DFT (PBEsol) gives monoclinic TaNbC in No. 10 (remark: doubtful: it includes the strain energy of another functional's geometry) an energy relative to the Pm ordering of 1.123 meV per atom.